Computed values

Compound & Case & Functional & Remark & Δ‡G at 25 °C (greatest increase from the reactants or any preceding local minimum) [kJ mol⁻¹] & log10 of the Eyring rate constant per bond (s⁻¹) at 25 °C and 1 M etchant \\
\hline
the aqueous oxidation of the Si-H bond of Si(SiH3)2(OH)-H (a cluster model of silicon) by peracetic acid & 3 further explicit waters, etchant at 1 mol/L, multistep oxidation & PBE0-D3(BJ)/SMD//B3LYP-D4 & this method missed its lab check & 82.3 & -1.6 \\